Calculated properties

Q: What does B3LYP-D4/C-PCM give for the second intermediate in the aqueous oxidation of the Si-H bond of Si(OH)F2-H by peracetic acid (3 further explicit waters, etchant at 1 mol/L, multistep oxidation; at this point: adduct)?
A: The Si-H distance (bond to the leaving group) is 1.471 Å.

Q: What does scalar-relativistic PBE0 give for an isolated neutral Cl–Ru atom pair (lowest state found, impact parameter b = 0, vs. Ecm) (remark: not checked against measurements)?
A: The distance of closest approach (at 1 eV) is 1.680 Å, the distance of closest approach (at 3 eV) is 1.614 Å, the distance of closest approach (at 10 eV) is 1.466 Å, the distance of closest approach (at 30 eV) is 1.261 Å, the distance of closest approach (at 100 eV) is 1.011 Å and the distance of closest approach (at 300 eV) is 0.793 Å.